Calculated properties

[PBE0-D3(BJ)] gas-phase reaction Pt(acnac)2 → Pt(acnac) + acnac, acnac: 4-methylamino-3-penten-2-onato: length of the Pt-N bond to the dissociating ligand before dissociation = 2.024 Å, length of the Pt-O bond to the dissociating ligand before dissociation = 1.983 Å, sum of Wiberg-Mayer bond orders to the leaving ligand = 0.92, atoms-in-molecules (AIM) charge on the leaving ligand in the reactant = -0.44 e, unrelaxed electronic dissociation energy = 568 kJ mol⁻¹